Computed values

We ran transition-state theory on ωB97M-V//r2SCAN+rVV10 on the reaction O-H* + Hf(OiPr)4 → O-Hf(OiPr)3* + iPrOH (Hf(OiPr)4 = tetraisopropoxohafnium) at a full inhibitor layer of bis(dimethylamino)dimethylsilane (bound by SiMe2(NMe2)2 + H* → SiC4H12N* + C2H7N; 1.7 per nm²), less one molecule per cell, on amorphous HfO2 with 6.7 OH per nm² (1.19 nm² cell, gas at 10 Pa) (remark: not checked against measurements; one patch of a glass that a learned potential made; with estimated vibrations) and found that its common logarithm of the rate coefficient for the reverse process (per second) at 250 °C is 6.4, its activation energy from the local Arrhenius slope for gaseous product desorption at 250 °C is 0.79 eV, its lg(k_des/s⁻¹) for gaseous product desorption, T = 250 °C is 9.8 and its log10 of the reactive uptake coefficient at 250 °C is 0.0. We ran transition-state theory on HSE06-D3(BJ)//r2SCAN+rVV10 on the reaction F* + MoCl5 → Cl* + MoFCl4 on fluorine-functionalized amorphous Al₂O₃ at a coverage of 7.2 F/nm² (in-plane cell area 1.11 nm², pressure of the gas 10 Pa) (remark: r2SCAN+rVV10 missed its lab check on sticking probabilities; one patch of a glass that a learned potential made; other bonds change too; the slab has a lower form; with estimated vibrations) and found that its common logarithm of the rate coefficient for the reverse process (per second) at 250 °C is 10.1. We ran transition-state theory on rev-vdW-DF2//r2SCAN+rVV10 on the reaction MoF6 → MoF5* + F* on bare Ir(111) (1.02 nm² cell, gas at 10 Pa) (remark: this method missed its lab check on sticking probabilities; a higher saddle may lie on the way; the product is barely a minimum; the saddle may be that of another motion) and found that its common logarithm of the rate coefficient for the reverse process (per second) at 250 °C is 11.9. When the reaction MoF6 → MoF4* + F* + F* at a full inhibitor layer of acetic acid (bound by AcOH → C2H3O* + O* + ½ H2; 3.9 per nm²), less one molecule per cell, on bare molybdenum(110) (in-plane cell area 1.54 nm², pressure of the gas 10 Pa) is calculated with transition-state theory on optB88-vdW//r2SCAN+rVV10 (remark: not checked against measurements; from a constrained structure, not a true saddle; other bonds change too; with estimated vibrations), the common logarithm of the rate coefficient for the reverse process (per second) at 400 °C is 11.6 and the log10 of the reactive uptake coefficient at 400 °C is -2.8. When the reaction Zr(NMe2)4 → C8H23N4Zr* + H* (by C-H scission; Zr(NMe2)4 = tetrakis(dimethylamido)zirconium) at a full inhibitor layer of aniline (bound by aniline → C6H6N* + ½ H2; 2.7 per nm²), less one molecule per cell, on bare tungsten(110) (in-plane cell area 1.48 nm², pressure of the gas 10 Pa) is calculated with transition-state theory on rev-vdW-DF2//r2SCAN+rVV10 (remark: not checked against measurements; with estimated vibrations), the common logarithm of the rate coefficient for the reverse process (per second) at 250 °C is 1.9 and the log10 of the reactive uptake coefficient at 250 °C is -8.1. We ran transition-state theory on optB88-vdW//r2SCAN+rVV10 on the reaction C4H10O3P* + H2O → BuPO3H2 + OH* at a full inhibitor layer of butylphosphonic acid (bound by BuPO3H2 → PC4H10O3* + H*; 3.8 per nm²) on bare (001) face of TiSi₂ in the C54 structure (Strukturbericht notation) (in-plane cell area 1.57 nm², pressure of the gas 10 Pa) (remark: r2SCAN+rVV10 missed its lab check on layers' densities and losses; the saddle may be that of another motion; the slab has a lower form) and found that its common logarithm of the rate coefficient for the reverse process (per second) at 250 °C is 12.3 and its log10 of the reactive uptake coefficient at 250 °C is -24.5. We ran transition-state theory on optB88-vdW//r2SCAN+rVV10 on the reaction MoF6 → MoF5* + F* on clean CoSi₂(111) surface with Si-Co-Si trilayer termination (in-plane cell area 1.10 nm², pressure of the gas 10 Pa) (remark: r2SCAN+rVV10 missed its lab check on sticking probabilities; a higher saddle may lie on the way; a lower path may exist; a structure isn't fully relaxed; other bonds change too; the saddle covers only part of the step; the saddle may be that of another motion) and found that its common logarithm of the rate coefficient for the reverse process (per second) at 250 °C is 5.1. We ran transition-state theory on optB88-vdW//r2SCAN+rVV10 on the reaction MoF6 → MoF6* (in which the surface's Si-Ge bond parts) on Si₀.₅Ge₀.₅(100) carrying OH on the Si and H on the Ge of each dimer, alternately on either side of the row (in-plane cell area 1.22 nm², pressure of the gas 10 Pa) (remark: r2SCAN+rVV10 missed its lab check on sticking probabilities; a spin crossing wasn't calculated; its electronic state is in doubt; one random arrangement of the alloy; other bonds change too; the path was followed in a higher electronic state; with estimated vibrations) and found that its common logarithm of the rate coefficient for the reverse process (per second) at 250 °C is -0.9. When the reaction Ru(EtCp)2 → RuC14H17* + H* (Ru(EtCp)2 = bis(ethylcyclopentadienyl)ruthenium) at a full inhibitor layer of aniline (bound by aniline → C6H6N* + H*; 1.4 per nm²), less one molecule per cell, on SiO₂ (amorphous, dried, strained exposed Si, 1.4 free OH/nm²) (in-plane cell area 1.45 nm², pressure of the gas 10 Pa) is calculated with transition-state theory on optB88-vdW//r2SCAN+rVV10 (remark: not checked against measurements; an unconfirmed saddle; one patch of a glass that a learned potential made; the slab has a lower form; with estimated vibrations), the common logarithm of the rate coefficient for the reverse process (per second) at 250 °C is -2.4 and the log10 of the reactive uptake coefficient at 250 °C is -2.3. When the reaction 2 PC6H6O3* → PC6H6O2* + PC6H5O3* + HO* at a full inhibitor layer of phenylphosphonic acid (bound by PhPO3H2 → PC6H6O3* + ½ H2; 4.7 per nm²) on bare Cu(111) (1.48 nm² cell) is calculated with transition-state theory on optB88-vdW//r2SCAN+rVV10 (remark: r2SCAN+rVV10 missed its lab check on layers' densities and losses; other bonds change too; the products may lie far above their lowest places; with estimated vibrations), the common logarithm of the rate coefficient for the reverse process (per second) at 250 °C is 9.0. We ran transition-state theory on r2SCAN+rVV10 on the reaction RuEt(CO)2* + H2 → RuH(CO)2* + C2H6 on Cu2O(100) with 5.6 bridging OH per nm² (a model of copper's native oxide), carrying the product of O-H* + RuCpEt(CO)2 → O-RuEt(CO)2* + CpH (in-plane cell area 1.43 nm², pressure of the gas 10 Pa) (remark: not checked against measurements; a higher saddle may lie on the way; its electronic state is in doubt; the path was followed in a higher electronic state; the precursor's own reaction is doubtful) and found that its common logarithm of the rate coefficient for the reverse process (per second) at 250 °C is 2.4. We ran transition-state theory on optB88-vdW//r2SCAN+rVV10 on the reaction MoO2(acac)2 → C10H13MoO6* + H* (by C-H scission; MoO2(acac)2 = bis(acetylacetonato)dioxomolybdenum) on bare ruthenium(0001) (in-plane cell area 1.57 nm², pressure of the gas 10 Pa) (remark: r2SCAN+rVV10 missed its lab check on sticking probabilities; a structure isn't fully relaxed) and found that its common logarithm of the rate coefficient for the reverse process (per second) at 250 °C is 4.9 and its log10 of the reactive uptake coefficient at 250 °C is 0.0. We ran transition-state theory on rev-vdW-DF2//r2SCAN+rVV10 on the reaction Ta(NMe2)5 → Ta(NMe2)4* + NMe2* (Ta(NMe2)5 = pentakis(dimethylamido)tantalum) at a full inhibitor layer of bis(dimethylamino)dimethylsilane (bound by SiMe2(NMe2)2 → SiC4H12N* + C2H6N*; 1.3 per nm²) on bare c-TaN(100) (distorted) (in-plane cell area 1.54 nm², pressure of the gas 10 Pa) (remark: not checked against measurements; a product has no bond to the surface, and might desorb; from a constrained structure, not a true saddle; its electronic state is in doubt; the ideal slab's distortion is peculiar to this cell; with estimated vibrations) and found that its common logarithm of the rate coefficient for the reverse process (per second) at 250 °C is 4.0. When the reaction C3H9OSi* + H2 → C3H10OSi + H* at a full inhibitor layer of (dimethylamino)trimethylsilane (bound by SiMe3(NMe2) + H* → SiC3H9* + C2H7N; 2.8 per nm²) on wurtzite CoO(0001) with 5.7 bridging OH per nm² (a model of cobalt's native oxide) (1.40 nm² cell, gas at 10 Pa) is calculated with transition-state theory on rev-vdW-DF2//r2SCAN+rVV10 (remark: r2SCAN+rVV10 missed its lab check on layers' densities and losses; this method nearly closes the oxide's gap), the common logarithm of the rate coefficient for the reverse process (per second) at 250 °C is 11.8, the activation energy from the local Arrhenius slope for gaseous product desorption at 250 °C is 0.78 eV, the lg(k_des/s⁻¹) for gaseous product desorption, T = 250 °C is 10.6 and the log10 of the reactive uptake coefficient at 250 °C is -9.0. When the reaction N-H* + MoCl5 → N-MoCl4* + HCl on amorphous Si₂N₂O surface terminated with 1.7 NH₂, 3.4 OH and 3.4 NH groups per nm² (in-plane cell area 1.18 nm², pressure of the gas 10 Pa) is calculated with transition-state theory on optB88-vdW//r2SCAN+rVV10 (remark: r2SCAN+rVV10 missed its lab check on sticking probabilities; its edge-sharing tetrahedra may be unusually reactive; one patch of a glass that a learned potential made; the adsorbed by-product has given its proton to another atom; the slab has a lower form; with estimated vibrations), the common logarithm of the rate coefficient for the reverse process (per second) at 250 °C is 1.9. We ran transition-state theory on ωB97M-V//r2SCAN+rVV10 on the reaction MoO2Br* + H2 → MoHO2* + HBr on MoO₂Br₂-reacted AlN(0001) (N-H* → N-MoO₂Br*, HBr byproduct) with an initial termination of NH₂ on 3/4 and NH₃ on 1/4 of the top Al sites (in-plane cell area 1.00 nm², pressure of the gas 10 Pa) (remark: not checked against measurements; an unconfirmed saddle; the adsorbed by-product has given its proton to another atom; the polar slab has an unscreened field; the precursor's own reaction is doubtful; with estimated vibrations) and found that its common logarithm of the rate coefficient for the reverse process (per second) at 250 °C is 9.5.